{"compound": "WI6", "space_group": "P-31m", "method": "r²SCAN+rVV10", "minimum tungsten–iodine bond distance d_min [angstrom]": 2.69}
{"compound": "BaGa2PaBr8", "space_group": "P2/m", "method": "HSE", "calculated band-gap energy [eV]": 3.19}
{"compound": "La4RuPd", "space_group": "C2/c", "method": "r²SCAN", "Vzz(Ru) [×10²¹ V/m²]": 2.10, "Ru-site field-gradient asymmetry parameter": 0.54, "Ru quadrupolar coupling magnitude [MHz]": 23.3, "highest nuclear quadrupole resonance frequency of ruthenium [MHz]": 6.66, "Vzz(Pd) [×10²¹ V/m²]": -4.74, "Pd-site field-gradient asymmetry parameter": 0.87}
{"compound": "SrHfO3", "space_group": "P4/mbm", "method": "r²SCAN", "Vzz(Sr) [×10²¹ V/m²]": 8.42, "Sr-site field-gradient asymmetry parameter": 0.42, "Sr quadrupolar coupling magnitude [MHz]": 62.1, "highest nuclear quadrupole resonance frequency of strontium [MHz]": 10.2, "Vzz(Hf) [×10²¹ V/m²]": 0.98, "Hf-site field-gradient asymmetry parameter": 0.00}